Simulation summary

According to r2SCAN ΔSCF, Ca_Hf–H_i in monoclinic hafnium oxide (charge -1, atom: Ca with 1 H at 2.17 Å and 7 O at 2.24 to 2.37 Å, part of the defect) (remark: such values missed their lab check, which had only other elements) has a core-level Ca 2p binding-energy shift (relative to Ca on Hf's site at charge -2) of 0.41 eV, an initial-state part of the Ca 2p shift (relative to Ca on Hf's site at charge -2) of 0.44 eV and a final-state (screening) part of the Ca 2p shift (relative to Ca on Hf's site at charge -2) of -0.03 eV.

At the PBEsol ΔSCF on r2SCAN geometries level, Ca on La's site next to Hf on Al's site in rhombohedral LaAlO3 [R-3c] (charge 0, atom: Ca with 12 O at 2.45 to 3.06 Å and 1 Al at 3.11 Å, part of the defect) (remark: such values missed their lab check, which had only other elements) shows a core-level Ca 2p binding-energy shift (relative to Ca on La's site at charge -1) of 0.11 eV.